Simulation summary

r²SCAN+rVV10 run on 2H-NbSe2 [P63/mmc] finished: calculated band gap Eg of an isolated single layer = 0.08 eV
r²SCAN+rVV10 run on monoclinic Sb4Te3Se3 [Cm, no. 8] finished: calculated band gap Eg of an isolated single layer = 0.80 eV
r²SCAN+rVV10 run on GaSn3S7 [R-3] finished: calculated band gap Eg of an isolated single layer = 0.73 eV
r²SCAN+rVV10 run on triclinic Th2HfZr3Se6S6 [P1, no. 1] finished: calculated band gap Eg of an isolated single layer = 1.77 eV